formula & symmetry & functional & result \\
\hline
Sc2VIr5B2 & P4/mbm & DFT-r2SCAN & mean Bader charge (Sc) 1.69 e; mean Bader charge (V) 1.27 e; mean Bader charge (Ir) -0.96 e; mean Bader charge (B) 0.07 e \\
Cu3PS4 & I-42m & DFT-HSE06 & theoretical band gap 2.1 eV \\
Tl3La2ScTe6 & C2/m & r²SCAN+rVV10 & mean Bader basin volume (Tl) 32.5 Å³; mean Bader basin volume (La) 23.6 Å³; mean Bader basin volume (Sc) 12.5 Å³; mean Bader basin volume (Te) 44.3 Å³ \\
BaSrMnSe3 & Pnma & r²SCAN+rVV10 & mean Bader charge (Ba) 1.43 e; mean Bader charge (Sr) 1.52 e; mean Bader charge (Mn) 1.04 e; mean Bader charge (Se) -1.33 e \\
BaSn2VCl8 & P-1 & DFT-HSE06 & theoretical band gap 3.2 eV \\
Y3Ga5SnO14 & P321 & DFT-r2SCAN & theoretical band gap 4.0 eV \\
Mg4Mo3O12 & Pnma & r²SCAN+U & electron mass (along a) 4.8 m_e; electron mass (along b) 11 m_e \\
Ca6Mg5Sn & Cmmm & DFT-r2SCAN & permittivity at 633 nm (ε1) -7.8; permittivity at 633 nm (ε2) 13 \\